Simulation summary

Q: What does GGA-PBEsol give for tetragonal NbRuCoAl intermetallic [#99] (-0.8% (001) biaxial strain)?
A: The strain normal to the (001) plane is 0.718 %.

Task: estimate the GGA-PBE result for tetragonal CoAgAl2 intermetallic [#123] (-3.6% (001) biaxial strain, out-of-plane dimension fixed).
Answer: magnetic moment 0.11 μB/atom